Computed values

## AlAs [F-43m], slip by 1/6[11-2] on (111), in the glide set, under 3% compressive strain along the plane's normal, counting the work against that constant stress
PBEsol on r2SCAN geometries results
remark: not checked against measurements
unstable stacking fault energy (relaxed only along the normal): 1423 mJ/m²
fault energy after the whole slip (relaxed only along the normal): 29.1 mJ/m²

## Pt [No. 225], 1/2[1-10](111) slip
RPBE on r2SCAN geometries results
remark: not checked against measurements
unstable stacking fault energy (relaxed only along the normal): 432 mJ/m²

## IrSi [No. 62], glide by [010] on the (001) slip plane, spacing of the two atomic layers either side of the cut: 0.80 Å, lattice constants in the order b < a < c
PBEsol on r2SCAN geometries results
remark: not checked against measurements
unstable stacking fault energy (relaxed only along the normal): 2724 mJ/m²

## BP [No. 216], 1/2[1-10](111) slip, glide set
HSE06 on r2SCAN geometries results
remark: not checked against measurements
unstable stacking fault energy (also relaxed sideways): 3059 mJ/m²

## C [Fd-3m], slip by 1/2[1-10] on (111), in the shuffle set, under 2% compressive biaxial strain in the plane
HSE06 on r2SCAN geometries results
remark: not checked against measurements
unstable stacking fault energy (relaxed only along the normal): 10374 mJ/m²

## InN [No. 186], 1/3[-12-10](10-10) slip, n-type with n = 10×10²⁰ /cm³, glide between planes spaced 2.05 Å
LDA on r2SCAN geometries results
remark: not checked against measurements
unstable stacking fault energy (relaxed only along the normal): 1457 mJ/m²

## Pd [No. 225], 1/6[11-2](111) slip, 2% biaxial compressive strain in the plane
RPBE on r2SCAN geometries results
remark: not checked against measurements
unstable stacking fault energy (relaxed only along the normal): 169 mJ/m²
fault energy after the whole slip (relaxed only along the normal): 111 mJ/m²

## NiSi2 [No. 225], 1/2[1-10](111) slip, interplanar spacing at the slip plane 1.55 Å, 3% compressive strain normal to the slip plane, work against the constant normal stress included
r2SCAN results
remark: not checked against measurements
unstable stacking fault energy (also relaxed sideways): 1101 mJ/m²
fraction of the slip at the energy's maximum (also relaxed sideways): 0.68

## AlN [F-43m], slip by 1/2[1-10] on (111), in the glide set
HSE06 on r2SCAN geometries results
remark: not checked against measurements
unstable stacking fault energy (relaxed only along the normal): 8824 mJ/m²

## InAs [No. 216], 1/6[11-2](111) slip, glide set, on the plane adjacent to a pre-existing intrinsic stacking fault, as in twinning
LDA on r2SCAN geometries results
remark: not checked against measurements
unstable stacking fault energy (relaxed only along the normal, relative to the perfect crystal): 1109 mJ/m²
fault energy after the whole slip (relaxed only along the normal, relative to the perfect crystal): 36.5 mJ/m²

## Al2O3 [No. 167], 1/3[11-20](0001) slip, interplanar spacing 0.48 Å at the slip plane
LDA on r2SCAN geometries results
remark: not checked against measurements
unstable stacking fault energy (relaxed only along the normal): 4336 mJ/m²

## HfB2 [No. 191], 1/3[11-2-3](01-11) slip, interplanar spacing 1.43 Å at the slip plane
r2SCAN results
remark: not checked against measurements
unstable stacking fault energy (relaxed only along the normal): 4393 mJ/m²
fraction of the slip at the energy's maximum (relaxed only along the normal): 0.5
greatest restoring stress (relaxed only along the normal): 45.18 GPa